DFT results

[r2SCAN ΔSCF on r2SCAN+rVV10 geometries] clean amorphous InGaZnO4 surface, surface Ga atom (bonded to 3 O, and to Cl of the adsorbate; 1.1 Å below the adsorbate-free surface's top heavy atom) beside reacted SiCl4 (split into Cl3Si (on O and Zn) and Cl (on Ga)), coverage = 0.86/nm2 (remark: its lab check passed, but had no case like this; one small patch, and a learned potential made the glass; its calibration, in a metal, may not carry over; other products may be lower): Ga 2p3/2 BE (vs. E_vac of the adsorbate-free surface, one-point calibration to experiment) = 1123.68 eV
[PBEsol ΔSCF on r2SCAN+rVV10 geometries] pristine GaN(10-10), surface Ga atom (bonded to 3 N, and to Cl of the adsorbate; 0.1 Å below the adsorbate-free surface's top heavy atom; one of 3 alike) beside the adsorbed product of the step HfCl4 → HfCl3* + Cl*, coverage = 1.01/nm2 (remark: its lab check passed, but had no case like this; its calibration, in a metal, may not carry over; the product may have lower forms): Ga 2p3/2 BE (vs. E_vac of the adsorbate-free surface, one-point calibration to experiment) = 1121.85 eV